Calculated properties

P-4m2 phase of InAlP2 in which beryllium substitutes for 12.5% of the aluminum atoms (1.4×10²¹ dopants per cm³), long-range-ordered alloy, regularly spaced neutral dopants, constrained to the pristine r2SCAN cell, no SO coupling by LAK on r2SCAN geometries (remark: not checked against measurements) => Fermi level below the valence band edge (undoped host with as many holes in rigid bands) 0.282 eV, density of states at the Fermi level (undoped host with as many holes in rigid bands) 9.7e+21 per eV per cm³
InAlP2 (P-4m2) with Be on 12.5% of the In sites (1.4×10²¹ cm⁻³), ordered alloy, periodic array of neutral dopants, at the undoped r2SCAN lattice, no spin-orbit coupling by TASK on r2SCAN geometries (remark: not checked against measurements) => Fermi level below the valence band edge (undoped host with as many holes in jellium) 0.303 eV
P-4m2 phase of Si3Ge in which thallium substitutes for 4.17% of the silicon atoms (1.5×10²¹ dopants per cm³), long-range-ordered alloy, q = 0 dopant with periodic images, nearest neighbors 2 Si and 2 Ge, r2SCAN lattice of the undoped host, site point group mm2, no SOC by r2SCAN meta-GGA (remark: not checked against measurements; another form is close in energy, and other methods may prefer it) => Fermi level below the valence band edge (undoped host with as many holes in rigid bands) 0.430 eV, density of states at the Fermi level (undoped host with as many holes in rigid bands) 5.9e+21 per eV per cm³
InAs (F-43m) with Ca on 1.56% of the In sites (2.8×10²⁰ cm⁻³), periodic array of neutral dopants, at the undoped r2SCAN+rVV10 lattice, no spin-orbit coupling by LAK on r2SCAN geometries (remark: not checked against measurements) => Fermi level below the valence band edge (undoped host with as many holes in jellium) 0.111 eV
beryllium-doped AlAs (F-43m) with a dopant concentration of 3.4×10²⁰ atoms/cm³ (1.56% of the aluminum replaced), periodically repeated neutral dopants, lattice constants fixed at the undoped r2SCAN values, no SOC by TASK on r2SCAN geometries (remark: not checked against measurements) => Fermi level below the valence band edge (undoped host with as many holes in rigid bands) 0.091 eV, density of states at the Fermi level (undoped host with as many holes in rigid bands) 5.6e+21 per eV per cm³
nitrogen-doped CdTe (F-43m) with a dopant concentration of 2.3×10²⁰ atoms/cm³ (1.56% of the tellurium replaced), without spin-orbit coupling, r2SCAN+rVV10 cell size and shape kept as before doping, periodically spaced neutral dopants by r2SCAN meta-GGA (remark: not checked against measurements) => Fermi level below the valence band edge 0.074 eV, Fermi level below the conduction band edge 1.162 eV
lithium-doped ZnTe (F-43m) with a dopant concentration of 2.8×10²⁰ atoms/cm³ (1.56% of the zinc replaced), without spin-orbit coupling, r2SCAN+rVV10 cell size and shape kept as before doping, periodically spaced neutral dopants by LAK on r2SCAN geometries (remark: not checked against measurements) => Fermi level below the valence band edge (undoped host with as many holes in jellium) 0.102 eV
V-substituted SiGe (F-43m, Si-site dopant fraction 6.25%, dopant concentration 1.5×10²¹ cm⁻³), long-range-ordered alloy, regularly spaced neutral dopants, constrained to the pristine r2SCAN cell, no SO coupling by r2SCAN meta-GGA (remark: not checked against measurements) => Fermi level below the valence band edge (undoped host with as many holes in rigid bands) 0.451 eV, density of states at the Fermi level (undoped host with as many holes in rigid bands) 5.5e+21 per eV per cm³
BAs (F-43m) with a substitutional beryllium concentration of 2.3×10²¹ cm⁻³ (6.25% of the boron sublattice), periodically repeated neutral dopants, lattice constants fixed at the undoped r2SCAN values, no SOC by HSE06 on r2SCAN geometries (remark: not checked against measurements; the Fermi level is uncertain) => Fermi level below the valence band edge 0.570 eV, Fermi level below the conduction band edge 2.241 eV
antimony-doped CdTe (F-43m) with a dopant concentration of 9.0×10²⁰ atoms/cm³ (6.25% of the tellurium replaced), without spin-orbit coupling, r2SCAN+rVV10 cell size and shape kept as before doping, periodically spaced neutral dopants by LAK on r2SCAN geometries (remark: not checked against measurements) => Fermi level below the valence band edge (undoped host with as many holes in rigid bands) 0.197 eV, density of states at the Fermi level (undoped host with as many holes in rigid bands) 7.2e+21 per eV per cm³
GaAlAs2 (space group P-4m2) in which Cd replaces 6.25% of the Ga atoms (6.8×10²⁰ cm⁻³), long-range-ordered alloy, regularly spaced neutral dopants, constrained to the pristine r2SCAN cell, no SO coupling by LAK on r2SCAN geometries (remark: not checked against measurements) => Fermi level below the valence band edge (undoped host with as many holes in rigid bands) 0.185 eV, density of states at the Fermi level (undoped host with as many holes in rigid bands) 5.9e+21 per eV per cm³
InAlP2 (P-4m2) with Zn on 6.25% of the Al sites (6.8×10²⁰ cm⁻³), ordered alloy, periodic array of neutral dopants, at the undoped r2SCAN lattice, no spin-orbit coupling by r2SCAN meta-GGA (remark: not checked against measurements) => Fermi level below the valence band edge (undoped host with as many holes in rigid bands) 0.213 eV, density of states at the Fermi level (undoped host with as many holes in rigid bands) 6.8e+21 per eV per cm³
Ge (Fd-3m) doped with 1.56 at.% substitutional V (6.8×10²⁰ cm⁻³), neutral dopants in a periodic supercell, undoped r2SCAN lattice parameters, without SOC, CBM taken at L by LAK on r2SCAN geometries (remark: not checked against measurements) => Fermi level below the valence band edge 0.230 eV, Fermi level below the conduction band edge 1.144 eV
nitrogen-doped ZnTe (F-43m) with a dopant concentration of 2.8×10²⁰ atoms/cm³ (1.56% of the tellurium replaced), without spin-orbit coupling, r2SCAN+rVV10 cell size and shape kept as before doping, periodically spaced neutral dopants by TASK on r2SCAN geometries (remark: not checked against measurements) => Fermi level below the valence band edge (undoped host with as many holes in rigid bands) 0.104 eV, density of states at the Fermi level (undoped host with as many holes in rigid bands) 4.1e+21 per eV per cm³
mercury-doped InAs (F-43m) with a dopant concentration of 5.6×10²⁰ atoms/cm³ (3.12% of the indium replaced), without spin-orbit coupling, r2SCAN+rVV10 cell size and shape kept as before doping, periodically spaced neutral dopants by TASK on r2SCAN geometries (remark: not checked against measurements) => Fermi level below the valence band edge 0.175 eV, Fermi level below the conduction band edge 0.747 eV
V-substituted 2H-MoTe2 (P63/mmc, 4.17% of Mo replaced, N_V = 5.4×10²⁰ cm⁻³), ordered uncharged dopants in a bulk layered crystal, r2SCAN+rVV10-optimized lattice of the undoped material, spin-orbit effects ignored by TASK on r2SCAN+rVV10 geometries (remark: not checked against measurements; the sampled k-points may miss some valleys) => Fermi level below the valence band edge 0.093 eV, Fermi level below the conduction band edge 1.141 eV
Sb-substituted 2H-MoS2 (P63/mmc, 2.08% of S replaced, N_Sb = 7.7×10²⁰ cm⁻³), ordered uncharged dopants in a bulk layered crystal, r2SCAN+rVV10-optimized lattice of the undoped material, spin-orbit effects ignored by r2SCAN on r2SCAN+rVV10 geometries (remark: not checked against measurements) => Fermi level below the valence band edge 0.344 eV, Fermi level below the conduction band edge 1.302 eV
zinc-doped BAs (F-43m) with a dopant concentration of 5.7×10²⁰ atoms/cm³ (1.56% of the boron replaced), periodically repeated neutral dopants, lattice constants fixed at the undoped r2SCAN values, no SOC by TASK on r2SCAN geometries (remark: not checked against measurements) => Fermi level below the valence band edge (undoped host with as many holes in jellium) 0.285 eV
cadmium-doped AlAs (F-43m) with a dopant concentration of 6.8×10²⁰ atoms/cm³ (3.12% of the aluminum replaced), periodically repeated neutral dopants, lattice constants fixed at the undoped r2SCAN values, no SOC by HSE06 on r2SCAN geometries (remark: not checked against measurements) => Fermi level below the valence band edge (undoped host with as many holes in rigid bands) 0.150 eV, density of states at the Fermi level (undoped host with as many holes in rigid bands) 6.7e+21 per eV per cm³
tin-doped GaSb (F-43m) with a dopant concentration of 5.5×10²⁰ atoms/cm³ (3.12% of the antimony replaced), without spin-orbit coupling, r2SCAN+rVV10 cell size and shape kept as before doping, periodically spaced neutral dopants by TASK on r2SCAN geometries (remark: not checked against measurements) => Fermi level below the valence band edge 0.263 eV, Fermi level below the conduction band edge 1.128 eV
arsenic-doped ZnTe (F-43m) with a dopant concentration of 2.8×10²⁰ atoms/cm³ (1.56% of the tellurium replaced), without spin-orbit coupling, r2SCAN+rVV10 cell size and shape kept as before doping, periodically spaced neutral dopants by LAK on r2SCAN geometries (remark: not checked against measurements) => Fermi level below the valence band edge (undoped host with as many holes in jellium) 0.102 eV
beryllium-doped SiGe (F-43m) with a dopant concentration of 3.7×10²⁰ atoms/cm³ (1.56% of the silicon replaced), long-range-ordered alloy, regularly spaced neutral dopants, constrained to the pristine r2SCAN cell, no SO coupling by LAK on r2SCAN geometries (remark: not checked against measurements) => Fermi level below the valence band edge (undoped host with as many holes in jellium) 0.289 eV
SiGe (F-43m) with Mg on 6.25% of the Ge sites (1.5×10²¹ cm⁻³), ordered alloy, periodic array of neutral dopants, at the undoped r2SCAN lattice, no spin-orbit coupling by TASK on r2SCAN geometries (remark: not checked against measurements) => Fermi level below the valence band edge (undoped host with as many holes in jellium) 0.739 eV
InAlP2 (P-4m2) with Mg on 3.12% of the In sites (3.4×10²⁰ cm⁻³), ordered alloy, periodic array of neutral dopants, at the undoped r2SCAN lattice, no spin-orbit coupling by LAK on r2SCAN geometries (remark: not checked against measurements) => Fermi level below the valence band edge 0.131 eV, Fermi level below the conduction band edge 2.453 eV